Within DFT-r2SCAN, zirconium at an interstitial site in zinc blende InP [F-43m] (in the lowest-lying minimum on its diffusion path) (remark: this method missed its lab check) is found to have a one third of the trace of the isotropic elastic dipole tensor, Tr(P)/3, in the +4 charge state with the Fermi energy at the valence-band edge (positive if the defect expands the lattice) of 16.5 eV.